DFT results

r2SCAN on r2SCAN+rVV10 geometries run on freestanding (100)-oriented Hf0.5Zr0.5O2 thin film 4 cation layers thick, cut from the ferroelectric orthorhombic Pca2_1 phase, polar axis c, Hf and Zr in alternate planes, with 2 H2O taken up on each face per 26 Å² cell (remark: not checked against measurements; sensitive to the arrangement of H) finished: vacuum level step across the film (positive-polarization side minus negative-polarization side) = -0.31 eV
r2SCAN+rVV10 run on freestanding (101)-oriented HfO2 thin film 8 cation layers thick, cut from the ferroelectric orthorhombic Pca2_1 phase, polar axis c, with 1 HCl taken up on each face per 36 Å² cell (remark: not checked against measurements; it may have no barrier to the lower form; sensitive to the arrangement of H; only metastable) finished: vacuum level step across the film (positive-polarization side minus negative-polarization side) = -2.31 eV, ionization energy shift with respect to the bare film (referenced to the bulk band edge, average of both faces) = 1.41 eV
PBEsol on r2SCAN+rVV10 geometries run on freestanding (001)-oriented ZrO2 thin film 6 cation layers thick, cut from the ferroelectric orthorhombic Pca2_1 phase, polar axis c, 1×2 cell, with 3 × (OH⁻ added on the positive face and H⁺ added on the negative face) per 53 Å² cell (remark: not checked against measurements; sensitive to the arrangement of H) finished: vacuum level step across the film (positive-polarization side minus negative-polarization side) = 0.49 eV